DFT results

[HISS] O vacancy near the interface of HfO2/SiO2 on Si(001) (model 2), a-HfO2, 2.0 Å from interface 3 = 2nd SiO2/HfO2 interface, 3×Hf coordination (remark: one site in one model; a metastable level in HSE06; a nearby site is lower; a lower state of another sort isn't counted; the same calculation in HSE06 missed its lab check): transition level above valence band of Si (+1/0) = 0.89 eV
[DFT-r2SCAN] H interstitial close to the Si(001)/Al2O3 interface, 1.0 Å into the a-Al2O3 layer from interface 2 with the lower (001) face of Si, bonds to 1 O when charged +1, to 1 Si when charged -1 (remark: one site in one model; one charge is only metastable; its rebonding leaves an atom further out short of a bond; its depth differs with its charge; the same calculation in HSE06 missed its lab check): transition level above valence band of Si (0/-1) = -0.48 eV